With r²SCAN, we obtain for Fe6IrPt (P4/mmm) a L* (CIELAB colour) of 79, a CIELAB a* of 2, a CIELAB b* (+ yellow, − blue) of 2 and a CIELAB chroma of 3.

With r²SCAN, we obtain for Y3RhIr2In2Ge (Amm2) a L* (CIELAB colour) of 74, a CIELAB a* of 2, a CIELAB b* (+ yellow, − blue) of -4 and a CIELAB chroma of 5.